DFT results

formula & space group & method & result \\
\hline
SrCaCd2Pb2 & P3m1 & r²SCAN & EFG V_zz (Sr) 0.53 ×10²¹ V/m²; (V_xx − V_yy)/V_zz at the Sr site 0.00; size of the Sr NMR quadrupolar coupling C_Q 3.90 MHz; highest pure quadrupole resonance frequency of strontium 0.651 MHz; EFG V_zz (Ca) 0.11 ×10²¹ V/m²; (V_xx − V_yy)/V_zz at the Ca site 0.00 \\
AgCuCdSiSe4 & I-4 & r²SCAN & EFG V_zz (Cd) 7.81 ×10²¹ V/m²; (V_xx − V_yy)/V_zz at the Cd site 0.00; EFG V_zz (Si) 0.00 ×10²¹ V/m²; EFG V_zz (Se) 23.8 ×10²¹ V/m²; (V_xx − V_yy)/V_zz at the Se site 0.40 \\
SnIrO4 (tin iridium oxide) & Cmmm & r²SCAN & EFG V_zz (Sn) -6.02 ×10²¹ V/m²; (V_xx − V_yy)/V_zz at the Sn site 0.54 \\
Ba-Yb-Zn-Sn compound BaYbZn2Sn2 & P-3m1 & r²SCAN & EFG V_zz (Ba) -2.93 ×10²¹ V/m²; (V_xx − V_yy)/V_zz at the Ba site 0.00; size of the Ba NMR quadrupolar coupling C_Q 16.7 MHz; highest pure quadrupole resonance frequency of barium 8.37 MHz; EFG V_zz (Zn) 6.53 ×10²¹ V/m²; (V_xx − V_yy)/V_zz at the Zn site 0.00 \\